At the r²SCAN level, an O atom (bonded to 1 Ga and 3 Zn; 3.63 Å from the defect) at interstitial H (charge -1; as H on metal; nearest metals Zn at 1.6 Å, Zn at 1.7 Å, In at 3.1 Å, In at 3.4 Å and Zn at 3.4 Å) in amorphous oxide with a metal composition of In:Ga:Zn = 5:1:6 (remark: not checked against measurements; a learned potential made the glass; usually not the lowest form at this charge; includes a lasting rearrangement of the glass; without the cell's charged background, about 0.2 eV higher per unit of positive charge; with the core hole its sign may differ) shows an initial-state O 1s core-level binding energy shift relative to the O average in the defect-free film of 0.28 eV and an initial-state ΔBE(O 1s) vs. the same atom without the defect of -0.47 eV.
At the r²SCAN level, an O atom (bonded to 1 In and 2 Ga; 3.45 Å from the defect) at an O vacancy (charge 0; the missing O was bonded to 3 In; nearest metals In at 1.4 Å, In at 2.1 Å, In at 2.2 Å, Ga at 3.1 Å and Zn at 3.3 Å) in amorphous In-Ga-Zn oxide (In:Ga:Zn = 2:3:1) (remark: not checked against measurements; a learned potential made the glass; with the core hole its sign may differ) shows an initial-state O 1s core-level binding energy shift relative to the O average in the defect-free film of -0.42 eV and an initial-state ΔBE(O 1s) vs. the same atom without the defect of 0.02 eV.